{"compound": "Ca2AgSi3", "space_group": "Fmmm, #69", "method": "HSE06 hybrid DFT", "mean density of states in a window of roughly ±0.4 eV centred on EF [states/eV per atom]": 0.144}
{"compound": "MnPtSe2S2", "space_group": "P2/m, #10", "method": "rev-vdW-DF2", "remark": "not the ground state", "bulk modulus K [GPa]": 50}
{"compound": "WMoIrAg", "space_group": "Pmm2, #25", "method": "DFT (PBEsol)", "average volume per atom [A^3/atom]": 15}
{"compound": "Hg2SeTe", "space_group": "Pmn21, #31", "system": "(100) facet, 13.4 Å thick film", "method": "r2SCAN meta-GGA", "surface energy γ [J m-2]": 0.2}
{"compound": "SrCa3Zn8", "space_group": "P3m1, #156", "system": "neutral v_{Zn} center (site 4 of 4), 36-atom supercell, referenced to the pure elements", "method": "DFT (PBEsol)", "E_f [eV]": 1.0}
{"compound": "IrIn2", "system": "(110) film, about 9 Å thick", "method": "DFT (PBEsol)", "remark": "doubtful", "mean density of states in a window of roughly ±0.2 eV centred on EF [states/eV per atom]": 0.469}
{"compound": "Ga3Al2N4P", "space_group": "Cm, #8", "system": "neutral v_{Ga} center (site 3 of 3), 30-atom simulation cell", "method": "DFT (PBEsol)", "net spin magnetic moment per cell [μB]": 0.999}
{"compound": "Ba2Al", "space_group": "P-62m, #189", "system": "(10-10) facet, 22.7 Å thick film", "method": "HSE03", "calculated E_gap [eV]": 0.0}
{"compound": "SnGe4Si", "space_group": "P1, #1", "system": "neutral v_{Sn} center (next to 4 Ge), 24-atom supercell, referenced to the pure elements", "method": "DFT (PBEsol)", "E_f [eV]": 2.2}
{"compound": "Sr2Pd2Ga", "space_group": "C2/c, #15", "system": "(010) facet, 11.9 Å thick film", "method": "r2SCAN meta-GGA", "surface energy γ [J m-2]": 0.9}
{"compound": "BaLaNO", "space_group": "Pmc21, #26", "system": "neutral v_{La} center, 32-atom simulation cell", "method": "r2SCAN meta-GGA", "net spin magnetic moment per cell [μB]": 3, "maximum atom-resolved spin moment [μB]": 0.645}
{"compound": "Pb4SSeTe2", "space_group": "Cm, #8", "system": "(010) facet, 11.0 Å thick film", "method": "DFT (PBEsol)", "surface energy γ [J m-2]": 0.4}
{"compound": "Ti2TaMo6", "space_group": "C2/m, #12", "method": "DFT (PBEsol)", "θD from the mean sound velocity [K]": 398.6}
{"compound": "Y3Cu2", "space_group": "Cmmm, #65", "system": "(110) facet, 12.7 Å thick film", "method": "mBEEF", "mean density of states in a window of roughly ±0.2 eV centred on EF [states/eV per atom]": 1.014}
{"compound": "Au6Ag5Sn", "space_group": "C2/m, #12", "system": "(010) facet, 13.1 Å thick film", "method": "HSE06 hybrid DFT", "remark": "doubtful: it includes the strain energy of another functional's geometry", "surface energy γ [J m-2]": 0.9}
{"compound": "Ba3As2P", "space_group": "P-62m, #189", "system": "neutral v_{Ba} center (site 1 of 2), 36-atom simulation cell", "method": "r2SCAN meta-GGA", "net spin magnetic moment per cell [μB]": 1.998, "maximum atom-resolved spin moment [μB]": 0.171}
{"compound": "TiIr6Rh", "space_group": "Fm-3m, #225", "system": "Au_{Rh} center, 1/4 substitution", "method": "r2SCAN meta-GGA", "mean density of states in a window of roughly ±0.4 eV centred on EF [states/eV per atom]": 0.826}
{"compound": "Pt2CuAl3", "space_group": "P-4m2, #115", "system": "Ge_{Al} center (next to 4 Pt), 1/12 substitution", "method": "r²SCAN+SOC", "remark": "doubtful: it includes the strain energy of another functional's geometry", "ΔE_sub [eV]": 0.9}
{"compound": "YHfP2", "space_group": "R-3m", "system": "(11-20) surface, 3.8 Å film", "method": "r2SCAN meta-GGA", "surface energy γ [J m-2]": 1.4}
{"compound": "Be2ZnTe3", "space_group": "Cc, #9", "system": "(010) facet, 12.2 Å thick film", "method": "r2SCAN meta-GGA", "E_vac − E_CBM [eV]": 3.2}
{"compound": "NiSiP2", "space_group": "P-4m2, #115", "system": "neutral v_{P} center, 32-atom supercell, referenced to the pure elements", "method": "r²SCAN+rVV10", "E_f [eV]": 3.1}
{"compound": "Sc3RuPt2", "space_group": "P4/mmm", "method": "DFT (PBEsol)", "bulk modulus K [GPa]": 158}
{"compound": "VCu2", "space_group": "P6/mmm, #191", "system": "(10-10) facet, 17.9 Å thick film", "method": "HSE06 hybrid DFT", "mean density of states in a window of roughly ±0.2 eV centred on EF [states/eV per atom]": 0.350}
{"compound": "MgHfPt2Bi2", "space_group": "Fdd2, #43", "system": "neutral Mg_{Pt} center, 24-atom supercell, referenced to the pure elements", "method": "DFT (PBEsol)", "E_f [eV]": 3.4}
{"compound": "HfNbV2C4", "space_group": "R3m, #160", "method": "PBEsol+DMFT", "largest screened d-shell local moment in the paramagnetic phase [μB]": 0.153, "instantaneous d-shell moment (maximum over sites) [μB]": 1.755}
{"compound": "Mo4S7Te", "space_group": "Cm, #8", "system": "neutral v_{S} center (site 6 of 7), 24-atom supercell, referenced to the pure elements", "method": "rVV10", "E_f [eV]": 2.9}
{"compound": "RbAuZnS2", "space_group": "C2/m, #12", "system": "Se_{S} center, 1/12 substitution", "method": "HSE06 hybrid DFT", "calculated largest eigenvalue gap in the neighborhood of the Fermi level [eV]": 2.736, "calculated HOMO-LUMO gap [eV]": 2.736}
{"compound": "CaLa4Te5", "space_group": "I4/mmm, #139", "system": "neutral La_{Ca} center, 50-atom simulation cell", "method": "DFT (PBEsol)", "mean density of states in a window of roughly ±0.4 eV centred on EF [states/eV per atom]": 0.618}
{"compound": "RhCo", "space_group": "I41/amd, #141", "system": "(110) facet, 5.1 Å thick film", "method": "r²SCAN+rVV10", "surface energy γ [J m-2]": 2.6}
{"compound": "CaPdCuGa", "space_group": "R3m, #160", "system": "(11-20) facet, 17.1 Å thick film", "method": "DFT-LDA", "calculated E_gap [eV]": 0.0}
{"compound": "BaFeO6I", "space_group": "P312", "method": "DFT (PBEsol)", "remark": "not the ground state", "average volume per atom [A^3/atom]": 15}
{"compound": "Y3Co2Al9", "space_group": "C2/m", "system": "neutral Al-on-Y antisite (12-fold site), 28-atom cell", "method": "TM", "mean density of states in a window of roughly ±0.4 eV centred on EF [states/eV per atom]": 0.423}